Ti3Ag5 in Amm2; PBEsol+SOC; density of states N(E) averaged over approximately E_F ± 0.4 eV 0.978 states/eV per atom; largest atomic spin magnetic moment 0.982 Bohr magnetons; maximum absolute local orbital moment 0.005 Bohr magnetons